Simulation summary

At the LAK on r²SCAN geometries level, GaSb (F-43m) with Se on 3.12% of the Sb sites (5.5×10²⁰ cm⁻³) (periodic array of neutral dopants, at the undoped r2SCAN+rVV10 lattice, no spin-orbit coupling) (remark: the same calculation in HSE06 missed its lab check; the mass is rough, as the band is strongly mixed; the sampled k-points may miss some valleys) shows an electron effective mass from the plasma frequency of 0.203 m_e and a Drude plasma frequency of 1.93 eV.
According to TASK on r²SCAN geometries, ZnO (P63mc) with Ge on 2.08% of the Zn sites (8.8×10²⁰ cm⁻³) (periodic array of neutral dopants, at the undoped r2SCAN lattice, site symmetry 3m, no spin-orbit coupling) (remark: the same calculation in HSE06 missed its lab check) has an electron effective mass from the plasma frequency of 0.507 m_e and a Drude plasma frequency of 2.19 eV.
According to LAK on r²SCAN geometries, AlP (space group F-43m) doped with Sn to 1.5×10²¹ cm⁻³ (6.25% substitution of Al) (without spin-orbit coupling, periodic arrangement of neutral dopant atoms, undoped bulk r2SCAN cell dimensions) (remark: the same calculation in HSE06 missed its lab check) has an electron effective mass from the plasma frequency of 0.536 m_e and a Drude plasma frequency of 1.98 eV.
At the DFT (r2SCAN) level, Zn2SnO4 (P4122) with 12.5% of the Zn sites occupied by In (3.1×10²¹ cm⁻³) (charge-neutral periodic doping, site bonded to 4 oxygen atoms, cell fixed to the undoped r2SCAN lattice, dopant site symmetry 2, no spin-orbit interaction) (remark: the same calculation in HSE06 missed its lab check; another form is close in energy, and other methods may prefer it) shows an electron effective mass from the plasma frequency of 0.586 m_e and a Drude plasma frequency of 2.70 eV.
According to HSE06 on r²SCAN geometries, Zn2SnO4 (P4122) with Mo on 12.5% of the Zn sites (3.1×10²¹ cm⁻³) (periodic array of neutral dopants, site beside 6 O, at the undoped r2SCAN lattice, no spin-orbit coupling) (remark: this method missed its lab check) has an electron effective mass from the plasma frequency of 0.600 m_e and a Drude plasma frequency of 2.66 eV.